First-principles data

DFT (PBEsol) predicts that Ga2TaNbO8 (Cmmm) has a formation energy of -2.42 eV per atom. SevenNet-l3i5 (machine-learned potential) gives LaNaOS (#129) a bulk modulus of 63 GPa.